Computed values

[r2SCAN+D3(BJ)] Bi2InSbS6, sheet (remark: doubtful): E_vac − E_VBM = 6.06 eV